Calculated properties

SevenNet-l3i5 (machine-learned potential) run on ZnSnN2 (R3m) finished: E_form = 0.10 eV per atom
rSCAN run on AgB3P3 (Pm) (remark: doubtful: it includes the strain energy of another functional's geometry) finished: E_form = 0.15 eV per atom
PBE+D3(BJ) run on zinc diselenide (P-3m1) finished: E_form = -0.12 eV per atom
optB88-vdW run on Hf4Pt3NiGe4 (R3m) (remark: doubtful: it includes the strain energy of another functional's geometry) finished: E_form = -0.89 eV per atom
vdW-DF-C09 run on ZrGeTe4 (Cmc2_1) (remark: doubtful: it includes the strain energy of another functional's geometry) finished: E_form = -0.52 eV per atom
DFT-r2SCAN run on SnSi4C3Ge2 (P3m1) finished: E_form = 0.09 eV per atom
PBEsol+D3 run on Mg2CuPAs (P3m1) (remark: doubtful: it includes the strain energy of another functional's geometry) finished: E_form = -0.38 eV per atom
DFT-PBEsol run on KAg2Cl3 (Immm) finished: E_form = -0.92 eV per atom
DFT-r2SCAN run on AlSc2N3 (C2/m), C2/m order with 50% unlike pairs finished: E_form = -1.85 eV per atom
DFT (LDA) run on MgZn4S5 (I-4m2) finished: E_form = -1.03 eV per atom
DFT-PBEsol run on rock-salt zirconium mononitride finished: E_form = -1.96 eV per atom [experiment: formation enthalpy -365.3 kJ/mol (fcc metal lattice, 298 K)]
MACE-MPA-0+D3(BJ) (machine-learned potential) run on rhombohedral perovskite lanthanum aluminum oxide finished: E_form = -3.58 eV per atom [experiment: formation enthalpy -1801.6 kJ/mol (perovskite, 298 K)]
DFT-PBE run on La3Ni2Sn7 (Cmmm) finished: E_form = -0.63 eV per atom
PET-MAD-S 1.6 (machine-learned potential) run on TaNbC2 (Cm) finished: E_form = -0.72 eV per atom
MACE-MPA-0 (machine-learned potential) run on Ba2PbSnO6 (P4/mmm) finished: E_form = -2.07 eV per atom
DFT (LDA) run on Sn2PbSi (R3m) finished: E_form = 0.21 eV per atom